Simulation summary

B2GP-PLYP-D3(BJ)//ωB97X-D3(BJ) gives gaseous PtOF2 (name: difluorooxoplatinum) (remark: the singlet is spin-contaminated, so the true gap is probably about twice this) a singlet–triplet electronic energy gap (E_S − E_T) of 0.24 eV.
optB88-vdW//r2SCAN+rVV10 predicts that the reaction SiCl4 → SiCl3* + Cl* (opening one of the surface's Si-Si bonds) on 2×1-reconstructed Si(100) with both atoms of each dimer terminated by one Cl apiece (slab cell with a surface area of 1.18 nm²) (remark: r2SCAN+rVV10 missed its lab check on barriers) has an energy barrier with respect to the adsorbed state of 3.57 eV and a TS energy relative to separated reactants of 3.18 eV.
LAK on r2SCAN geometries predicts that an O atom (bonded to 3 In and 1 Ga; 3.01 Å from the defect) at interstitial H (charge +1; as a hydroxyl; nearest metals Ga at 2.4 Å, In at 2.6 Å, In at 2.6 Å, In at 2.9 Å and In at 3.2 Å) in amorphous In-Ga oxide (In:Ga = 1:1) (remark: such values missed their lab check; a learned potential made the glass) has a ¹⁷O quadrupolar coupling constant C_Q of -2.64 MHz.
r2SCAN ΔSCF on r2SCAN+rVV10 geometries predicts that a surface Ru atom (bonded to 6 Al and 4 Ru, and to F of the adsorbate; level with the adsorbate-free surface's top heavy atom) beside adsorbed atomic F on clean RuAl(110) surface (adsorption density 1.00 nm⁻²) (remark: its lab check passed, but had no case like this) has a ΔBE(Ru 3d5/2) vs. the substrate peak of -0.15 eV, a ΔBE_initial(Ru 3d5/2) vs. substrate peak of 0.02 eV and a Ru 3d5/2 final-state shift vs. the substrate line of -0.17 eV.
LAK with a full core hole on r2SCAN geometries gives an O atom (of a hydroxyl; neighbours Zn at 2.02 Å (which has 5 O), Zn at 2.19 Å (4 O), In at 2.21 Å (5 O); H at 0.978 Å; 0.98 Å from the defect) at interstitial H (charge +1; as a hydroxyl; nearest metals Zn at 2.3 Å, Ga at 2.5 Å, In at 2.7 Å, Zn at 2.8 Å and Ga at 3.0 Å) in amorphous In-Ga-Zn oxide (In:Ga:Zn = 1:2:1) (remark: such values missed their lab check; a learned potential made the glass; includes a lasting rearrangement of the glass) an O K-edge absorption onset shift relative to the same atom without the defect of 2.05 eV and a change in oxygen K-edge X-ray absorption centroid energy from that of the same atom without the defect of 0.82 eV.
r2SCAN+rVV10 gives the etch step HF(g) → F (on 1 Ti) + H (on 1 O) (HF splitting its H-F bond, starting over Ti and O) on fluorinated anatase TiO2(001), with 4.7 terminal F per nm² (A = 1.28 nm² per surface cell) (remark: not checked against measurements; other bonds change too) a relative energy of the most energetically favourable product found for the same dissociation (separated reactants taken as zero, bonding possibly unlike that in the equation) of -1.06 eV.
HSE predicts that regular O atom near the a-Al2O3/a-InGaZn4O7 interface (5.1 Å into the amorphous Al2O3 from interface 2, total charge +1, reaction: O-H → H on another O, sought towards the channel's middle) (remark: one path at one site in one model; the products have a lower arrangement; not checked against measurements) has an E_a,rev of 0.63 eV and a ΔE_rxn of 0.97 eV.
r2SCAN+rVV10 predicts that the reaction NH2* + aniline → NHPh* + NH3 (surface group's replacement) on α-cristobalite SiO2(101) surface with 4.9 NH2/nm² (lateral cell size 1.63 nm²) (remark: the surface is metastable, as it has a lower form) has an outward dipole moment change Δμ per cell after the reaction step, relative to the surface before it, excluding any gas-phase product of -0.37 e Å.
transition-state theory on r2SCAN+rVV10 gives the reaction Si-H + HF → Si-F + H2 of one molecule with one Si-H bond in amorphous H12Si108 (a-Si:H, 10 at.% H) (attack on Si at one representative 1.5 Å bond, its nearest-neighbour distances being 1.50 Å to H and 2.35, 2.36 and 2.36 Å to Si, with the outgoing H attached to 1 Si) (remark: not checked against measurements; a learned potential made the glass; some cells of the glass have a lower form; no tunnelling or back reaction) a log10(r/s⁻¹) for the per-bond rate r at 400 °C and an equilibrium gas pressure of 1 bar of -3.6 and a log10(r/s⁻¹) for the per-bond rate r at 900 °C and an equilibrium gas pressure of 1 bar of 0.7.
r2SCAN+rVV10 predicts that the reaction aniline → C6H6N* + H* (by C-H scission, on the surface's metal atoms) on molybdenum (110) surface with an ordered (2×1) oxygen adlayer in three-fold hollows at half-monolayer coverage (slab cell with a surface area of 1.12 nm²) has a d_TS(C–H) of the bond cleaved in the reaction of 1.58 Å and a lower bound for the imaginary normal-mode frequency of the first-order saddle point of 510 cm-1.
TASK gives an O vacancy near the interface of amorphous HfO2 on amorphous In3GaZn2O8 (3.9 Å into the amorphous In3GaZn2O8 from interface 2, at a site bonded to 4 In) (remark: one site in one model; a metastable level in HSE06; the glass itself may hold the carrier; the same calculation in HSE06 missed its lab check) a thermodynamic transition level ε(+1/0) relative to the valence band maximum of amorphous In3GaZn2O8 of 0.41 eV.
r2SCAN+rVV10 gives a monolayer of GeSe isostructural with SnS (at +4% strain along the armchair axis with the other axis held, uniform polarization reversal at fixed lattice) (remark: not checked against measurements) a transition barrier between opposite polarization states of 523.87 meV per 4-atom cell.
LC-ωPBE-D3(BJ)/SMD//B3LYP-D4 predicts that Ge–O bond cleavage in GeH2(GeH3)–OH (germanium cluster model) by H3PO4 in aqueous solution (with 3 extra explicit water molecules and 1 M etchant, via an associative route) (remark: this method missed its lab check; the change with temperature is unreliable) has a log10 of the Eyring rate constant per bond (s⁻¹) at 80 °C and 1 M etchant of 4.5 and a log10 of the Eyring rate constant per bond (s⁻¹) at 160 °C and 1 M etchant of 4.3.
r2SCAN+rVV10 gives the band of the twist of NH2 bonded to two Hf (mixed with the wag of NH2 bonded to two Hf; 4 modes per cell) on aminated monoclinic HfO2(001), with 3.8 bridging NH2 and 3.8 bridging OH per nm² (A_cell = 1.1 nm²) (remark: not checked against measurements) an IR intensity per cell with the field normal to the surface of 6.2 km/mol.
LAK on r2SCAN geometries predicts that an O atom (bonded to 2 Ga and 1 Zn; 2.76 Å from the defect) at an O vacancy (charge +2; the missing O was bonded to 2 Ga and 2 Zn; nearest metals Ga at 1.8 Å, Zn at 2.3 Å, Zn at 2.6 Å, Ga at 2.6 Å and Zn at 3.0 Å) in amorphous Ga-Zn-O with Ga:Zn = 2:1 (remark: such values missed their lab check; a learned potential made the glass; includes a lasting rearrangement of the glass) has a ¹⁷O quadrupolar coupling constant C_Q of 6.05 MHz.
rev-vdW-DF2 gives Mo(NH3)(CO)6 adsorbed on Mo/N-terminated β-Mo2N(001) (remark: this method missed its lab check) an energy of formation from Mo(s), CH4(g), H2O(g), NH3(g) and H2(g) of 8.57 eV.
RPBE on r2SCAN+rVV10 geometries gives one Y atom on free-standing monolayer 1H-MoS2 with O in place of both S atoms of one column (remark: not checked against measurements) a through-sheet diffusion barrier from where the atom lands of 4.42 eV.
r2SCAN+rVV10 gives rutile TiO2 with 2 Ga for Ti and 2 Ta for Ti in 8 formula units (lowest arrangement found, stress-free, space group Cm, the ideal rutile cell's axes a ≤ b) (remark: not checked against measurements) an a-axis length of 4.617 Å, a cell parameter along the b axis of 4.617 Å, a unit cell parameter c of 2.986 Å, a V/Z of 31.82 Å^3 and a max(abs(α − 90°), abs(β − 90°), abs(γ − 90°)) of 0.4 °.
DFT-LDA predicts that t-ZrO2:Al (P42/nmc) with 6.25% Al on the cation sublattice and 1.56% charge-compensating V_O on the O sublattice (ε_xx = ε_yy = -2% referred to the polar phase's (001) plane, this phase's own lowest-energy orientation, one SQS realization, Zr30Al2O63) (remark: not checked against measurements) has a computed energy gap (counting any defect levels) of 3.93 eV.
GGA-PBEsol predicts that Si3N4 (P63/m) (β-Si3N4-type structure, in uniaxial strain normal to (10-10), lateral lattice held) (remark: not checked against measurements; the crystal gives way abruptly) has a theoretical strength in uniaxial strain, taken at the first true-stress peak of 54.1 GPa and a critical engineering strain ε_c at peak tensile stress of 20 %.
PBE0-D3(BJ)//ωB97X-D3(BJ) predicts that gaseous RhCl(PF3)2 (name: chlorobis(trifluorophosphine)rhodium) (remark: not checked against measurements) has an ionisation energy (vertical) of 9.24 eV, an IE_ad of 8.84 eV, an EA (vertical) of 1.81 eV, an adiabatic electron affinity (AEA) of 2.59 eV and a vertical detachment energy of the anion of 3.30 eV.
r2SCAN + T-matrix and Boltzmann transport predicts that interstitial F in BN (F-43m) (charge +1, no free-carrier scattering, 1e20 defects/cm³, 300 K, relaxation-time approximation) (remark: this method missed its lab check on dopants that give free carriers; the defect's scattering is probably a little low) has a frequency up to which the spectral thermal conductivity integrates to 50% of κ_lat of 8.2 THz and a phonon MFP Λ at κ_cum/κ_L = 50% of 260 nm.
scalar-relativistic MP2 gives the isolated neutral V–Pt diatomic system (b = 0 trajectory on the lowest electronic state found, as a function of relative translational energy) (remark: not checked against measurements) a closest-approach distance at 300 eV of 0.854 Å, a closest-approach distance at 1000 eV of 0.639 Å and a closest-approach distance at 3000 eV of 0.4587 Å.
r2SCAN+rVV10 gives fluorine-exchanged hydroxylated α-Al2O3(0001) (15.3 bridging OH nm⁻², 10.2 nm⁻² of them replaced by F) (A = 1.37 nm² per surface cell) a number of broken back bonds per cell of 0.0.